## zinc-blende GaAs (F-43m), N on As's site next to a vacancy of Ga, in its lowest form at each charge
HSE06 results
remark: the spin is unsure
transition level above the valence band top at a hydrostatic volume change of -1.5% (-1/-2): 0.440 eV
transition level above the valence band top at a hydrostatic volume change of +1.5% (-1/-2): 0.445 eV
transition level above the valence band top at +2% biaxial strain in the (001) plane in the most favourable orientation (-1/-2): 0.299 eV
transition level above the valence band top at -1% strain under uniaxial stress along [110] in the most favourable orientation (-1/-2): 0.378 eV
transition level above the valence band top at +1% strain under uniaxial stress along [110] in the most favourable orientation (-1/-2): 0.420 eV

## monoclinic HfO$_{2}$ (No. 14), titanium-for-hafnium substitution next to an oxygen-site vacancy (Ti$_{\mathrm{Hf}}$–V$_{\mathrm{O}}$), energetically preferred configuration in each charge state
HSE06 results
remark: the supercell may bias an open shell's anisotropy; not checked against measurements
transition level above the valence band top at a hydrostatic volume change of -1.5% (+1/0): 4.172 eV
transition level above the valence band top at a hydrostatic volume change of +1.5% (+1/0): 4.184 eV
transition level above the valence band top at -2% biaxial strain in the (001) plane (+1/0): 4.262 eV
transition level above the valence band top at +2% biaxial strain in the (001) plane (+1/0): 4.134 eV
transition level above the valence band top at -1% strain under uniaxial stress along [100] (+1/0): 4.197 eV
transition level above the valence band top at +1% strain under uniaxial stress along [100] (+1/0): 4.147 eV

## baddeleyite (O$_{2}$Zr), germanium-for-zirconium substitution next to a tantalum-for-zirconium substitution (Ge$_{\mathrm{Zr}}$–Ta$_{\mathrm{Zr}}$), energetically preferred configuration in each charge state
HSE06 results
remark: its two charges lie on unlike sites or axes; not checked against measurements
transition level above the valence band top at a hydrostatic volume change of -1.5% (+1/-1): 3.796 eV
transition level above the valence band top at a hydrostatic volume change of +1.5% (+1/-1): 3.591 eV
transition level above the valence band top at -2% biaxial strain in the (001) plane (+1/-1): 4.123 eV
transition level above the valence band top at +2% biaxial strain in the (001) plane (+1/-1): 3.339 eV
transition level above the valence band top at -1% strain under uniaxial stress along [100] (+1/-1): 3.762 eV
transition level above the valence band top at +1% strain under uniaxial stress along [100] (+1/-1): 3.602 eV

## HfO$_{4}$Si (No. 141), fluorine-for-oxygen substitution next to a titanium-for-hafnium substitution (F$_{\mathrm{O}}$–Ti$_{\mathrm{Hf}}$), energetically preferred configuration in each charge state
HSE06 results
remark: the supercell may bias an open shell's anisotropy; not checked against measurements
transition level above the valence band top at a hydrostatic volume change of -1.5% (+1/0): 3.345 eV
transition level above the valence band top at a hydrostatic volume change of +1.5% (+1/0): 3.133 eV
transition level above the valence band top at -2% biaxial strain in the (001) plane (+1/0): 3.490 eV
transition level above the valence band top at +2% biaxial strain in the (001) plane (+1/0): 3.006 eV
transition level above the valence band top at -1% strain under uniaxial stress along [100] in the most favourable orientation (+1/0): 3.291 eV
transition level above the valence band top at +1% strain under uniaxial stress along [100] in the most favourable orientation (+1/0): 3.176 eV

## α-Al$_{2}$O$_{3}$ (No. 167), germanium-for-aluminum substitution next to a magnesium-for-aluminum substitution (Ge$_{\mathrm{Al}}$–Mg$_{\mathrm{Al}}$), energetically preferred configuration in each charge state
HSE06 results
remark: the supercell may bias an open shell's anisotropy; not checked against measurements
transition level above the valence band top at a hydrostatic volume change of -1.5% (+1/0): 0.174 eV
transition level above the valence band top at a hydrostatic volume change of +1.5% (+1/0): 0.245 eV
transition level above the valence band top at +2% biaxial strain in the (001) plane (+1/0): 0.127 eV
transition level above the valence band top at -1% strain under uniaxial stress along [100] in the most favourable orientation (+1/0): 0.219 eV
transition level above the valence band top at +1% strain under uniaxial stress along [100] in the most favourable orientation (+1/0): 0.205 eV

## wurtzite AlN (P63mc), Li on Al's site next to Y on Al's site, in its lowest form at each charge
HSE06 results
remark: not checked against measurements
transition level above the valence band top at a hydrostatic volume change of -1.5% (-1/-2): 1.943 eV
transition level above the valence band top at a hydrostatic volume change of +1.5% (-1/-2): 1.885 eV
transition level above the valence band top at -2% biaxial strain in the (001) plane (-1/-2): 2.134 eV
transition level above the valence band top at +2% biaxial strain in the (001) plane (-1/-2): 1.715 eV
transition level above the valence band top at -1% strain under uniaxial stress along [100] in the most favourable orientation (-1/-2): 1.959 eV
transition level above the valence band top at +1% strain under uniaxial stress along [100] in the most favourable orientation (-1/-2): 1.871 eV

## C (Fd-3m), Pt on C's site, in its lowest form at each charge
HSE06 results
remark: the spin is unsure
transition level above the valence band top at a hydrostatic volume change of -1.5% (0/-1): 3.845 eV
transition level above the valence band top at a hydrostatic volume change of +1.5% (0/-1): 3.770 eV
transition level above the valence band top at -2% biaxial strain in the (001) plane in the most favourable orientation (0/-1): 3.983 eV
transition level above the valence band top at +2% biaxial strain in the (001) plane in the most favourable orientation (0/-1): 3.755 eV
transition level above the valence band top at -1% strain under uniaxial stress along [110] in the most favourable orientation (0/-1): 3.881 eV
transition level above the valence band top at +1% strain under uniaxial stress along [110] in the most favourable orientation (0/-1): 3.971 eV

## rutile GeO$_{2}$, antimony-for-germanium substitution next to a germanium-site vacancy (Sb$_{\mathrm{Ge}}$–V$_{\mathrm{Ge}}$), energetically preferred configuration in each charge state
HSE06 results
remark: the supercell may bias an open shell's anisotropy; not checked against measurements
transition level above the valence band top at a hydrostatic volume change of -1.5% (-2/-3): 1.804 eV
transition level above the valence band top at a hydrostatic volume change of +1.5% (-2/-3): 1.740 eV
transition level above the valence band top at -2% biaxial strain in the (001) plane (-2/-3): 1.836 eV
transition level above the valence band top at +2% biaxial strain in the (001) plane (-2/-3): 1.716 eV
transition level above the valence band top at -1% strain under uniaxial stress along [100] in the most favourable orientation (-2/-3): 1.799 eV
transition level above the valence band top at +1% strain under uniaxial stress along [100] in the most favourable orientation (-2/-3): 1.781 eV

## 4H-CSi, arsenic-for-silicon substitution next to a chlorine-for-carbon substitution (As$_{\mathrm{Si}}$–Cl$_{\mathrm{C}}$), energetically preferred configuration in each charge state
HSE06 results
remark: its two charges lie on unlike sites or axes; not checked against measurements
transition level above the valence band top at a hydrostatic volume change of -1.5% (+2/+1): 2.317 eV
transition level above the valence band top at a hydrostatic volume change of +1.5% (+2/+1): 2.272 eV
transition level above the valence band top at -2% biaxial strain in the (001) plane (+2/+1): 2.171 eV
transition level above the valence band top at +2% biaxial strain in the (001) plane (+2/+1): 2.217 eV
transition level above the valence band top at -1% strain under uniaxial stress along [100] in the most favourable orientation (+2/+1): 2.223 eV
transition level above the valence band top at +1% strain under uniaxial stress along [100] in the most favourable orientation (+2/+1): 2.264 eV